Calculated properties

When a neutral Zn-on-Mg antisite in MgZnO2 (space group P3m1) (36-atom cell) is calculated with DFT-PBEsol, the mean outward shift of the defect site's first shell of neighbours is 0.010 Å and the largest shift of a host atom is 0.024 Å.
We ran DFT-r2SCAN on the (110) facet of CsCl-type thallous iodide (14.9 Å thick film) and found that its electron affinity is 3.58 eV. Measurements on TlI (Cmcm) find an electron affinity of 3 eV (p-type).